DFT results

compound  case  functional  remark  result
pristine (110) surface of rutile TiO₂  ordered monolayer of the phosphonic acid C12H24F3O3P (R-PO(OH)2 → RPO3H* + H*, R = 12,12,12-trifluorododecyl, H* on a surface anion), grafting density 3.49 molecules/nm², 2 per simulation cell  r2SCAN+rVV10 on rev-vdW-DF2 geometries  not checked against measurements; sensitive to the slab's thickness; protons moved, so the layer isn't quite the equation's product  SAM formation energy per molecule vs the unfunctionalized surface and gas-phase precursor (negative if exothermic) -3.59 eV
pristine (111) facet of Rh  ordered monolayer of the sulfonic acid C18H38O3S (R-SO3H → RSO3* + ½ H2, R = octadecyl), grafting density 4.02 molecules/nm², 1 per simulation cell  r2SCAN+rVV10 on rev-vdW-DF2 geometries  not checked against measurements  SAM formation energy per molecule vs the unfunctionalized surface and gas-phase precursor (negative if exothermic) -2.97 eV; Φ_bare 5.24 eV
pristine (111) facet of Al  ordered monolayer of the sulfonic acid C10H5F17O3S (R-SO3H → RSO3* + ½ H2, R = 1H,1H,2H,2H-perfluorodecyl), grafting density 3.63 molecules/nm², 1 per simulation cell  rev-vdW-DF2  not checked against measurements; a thicker slab binds a little more weakly  SAM formation energy per molecule vs the unfunctionalized surface and gas-phase precursor (negative if exothermic) -2.80 eV; area-normalized reaction energy with respect to the uncoated substrate and the vapor (negative values favorable) -10.2 eV/nm²
pristine (10-10) face of GaN  ordered monolayer of the thiol C6H6S (R-SH → RS* + H*, R = phenyl, H* on a surface anion), grafting density 4.06 molecules/nm², 2 per simulation cell  rev-vdW-DF2  not checked against measurements  SAM formation energy per molecule vs the unfunctionalized surface and gas-phase precursor (negative if exothermic) -2.94 eV; area-normalized reaction energy with respect to the uncoated substrate and the vapor (negative values favorable) -11.9 eV/nm²
pristine (111) facet of Au  ordered monolayer of the phosphonic acid C11H25O3P (R-PO(OH)2 → RPO3H* + ½ H2, R = undecyl), grafting density 4.58 molecules/nm², 1 per simulation cell  rev-vdW-DF2  not checked against measurements; without the herringbone reconstruction  SAM formation energy per molecule vs the unfunctionalized surface and gas-phase precursor (negative if exothermic) -1.29 eV; area-normalized reaction energy with respect to the uncoated substrate and the vapor (negative values favorable) -5.9 eV/nm²; Φ_bare 5.44 eV
adsorbate-free β-phase Ga₂O₃(010)  ordered monolayer of the sulfonic acid C6H6O3S (R-SO3H → RSO3* + H*, R = phenyl, H* on a surface anion), grafting density 1.46 molecules/nm², 1 per simulation cell  BEEF-vdW on rev-vdW-DF2 geometries  not checked against measurements; the uncoated surface has a lower, rebuilt form  SAM formation energy per molecule vs the unfunctionalized surface and gas-phase precursor (negative if exothermic) -3.25 eV
pristine (100) facet of Cu  ordered monolayer of the alkyne C8H6 (R-C≡CH → RCC* + ½ H2, R = phenyl), grafting density 3.94 molecules/nm², 2 per simulation cell  optB88-vdW on rev-vdW-DF2 geometries  not checked against measurements  SAM formation energy per molecule vs the unfunctionalized surface and gas-phase precursor (negative if exothermic) -1.46 eV
pristine (0001) facet of Ru  ordered monolayer of the amine C18H39N (R-NH2 → RNH2*, R = octadecyl), grafting density 4.54 molecules/nm², 2 per simulation cell  optB88-vdW on rev-vdW-DF2 geometries  not checked against measurements  SAM formation energy per molecule vs the unfunctionalized surface and gas-phase precursor (negative if exothermic) -3.06 eV
pristine (111) facet of Ag  ordered monolayer of the carboxylic acid C8H8O2 (R-COOH → RCOO* + ½ H2, R = benzyl), grafting density 3.47 molecules/nm², 1 per simulation cell  BEEF-vdW on rev-vdW-DF2 geometries  not checked against measurements  SAM formation energy per molecule vs the unfunctionalized surface and gas-phase precursor (negative if exothermic) -0.41 eV; Φ_bare 4.68 eV
bare (-111)-oriented monoclinic ZrO₂ surface  ordered monolayer of the thiol C12H23F3S (R-SH → RS* + H*, R = 12,12,12-trifluorododecyl, H* on a surface anion), grafting density 2.25 molecules/nm², 1 per simulation cell  r2SCAN+rVV10 on rev-vdW-DF2 geometries  not checked against measurements  SAM formation energy per molecule vs the unfunctionalized surface and gas-phase precursor (negative if exothermic) -2.66 eV
bare wurtzite ZnO(10-10)  ordered monolayer of the thiol C2H6S (R-SH → RS* + H*, R = ethyl, H* on a surface anion), 4.47 molecules per nm², 3 per cell  rev-vdW-DF2  not checked against measurements  SAM formation energy per molecule vs the unfunctionalized surface and gas-phase precursor (negative if exothermic) -1.88 eV; area-normalized reaction energy with respect to the uncoated substrate and the vapor (negative values favorable) -8.4 eV/nm²
pristine (110) facet of Ta  ordered monolayer of the thiol C6H5F9S (R-SH → RS* + ½ H2, R = 1H,1H,2H,2H-perfluorohexyl), grafting density 2.61 molecules/nm², 1 per simulation cell  BEEF-vdW on rev-vdW-DF2 geometries  not checked against measurements  SAM formation energy per molecule vs the unfunctionalized surface and gas-phase precursor (negative if exothermic) -3.06 eV; Φ_bare 5.01 eV
pristine (111) facet of Pt  ordered monolayer of the phosphonic acid C18H39O3P (R-PO(OH)2 → RPO3* + H2, R = octadecyl), grafting density 4.28 molecules/nm², 2 per simulation cell  BEEF-vdW on rev-vdW-DF2 geometries  not checked against measurements  SAM formation energy per molecule vs the unfunctionalized surface and gas-phase precursor (negative if exothermic) -0.44 eV; Φ_bare 5.92 eV
pristine (110) surface of rutile SnO₂  ordered monolayer of the phosphonic acid C11H25O4P (R-PO(OH)2 → RPO3H* + H*, R = 11-hydroxyundecyl, H* on a surface anion), grafting density 2.33 molecules/nm², 1 per simulation cell  r2SCAN+rVV10 on rev-vdW-DF2 geometries  not checked against measurements; sensitive to the slab's thickness; protons moved, so the layer isn't quite the equation's product  SAM formation energy per molecule vs the unfunctionalized surface and gas-phase precursor (negative if exothermic) -5.15 eV
pristine (111) facet of Ir  ordered monolayer of the amine C4H11N (R-NH2 → RNH2*, R = butyl), grafting density 5.24 molecules/nm², 1 per simulation cell  optB88-vdW on rev-vdW-DF2 geometries  not checked against measurements; a thicker slab probably binds a little more strongly  SAM formation energy per molecule vs the unfunctionalized surface and gas-phase precursor (negative if exothermic) -1.35 eV
bare tetragonal SrTiO3(001), TiO2-ended  ordered monolayer of the thiol C10H5F17S (R-SH → RS* + H*, R = 1H,1H,2H,2H-perfluorodecyl, H* on a surface anion), grafting density 2.2 molecules/nm², 2 per simulation cell  r2SCAN+rVV10 on rev-vdW-DF2 geometries  not checked against measurements  SAM formation energy per molecule vs the unfunctionalized surface and gas-phase precursor (negative if exothermic) -2.08 eV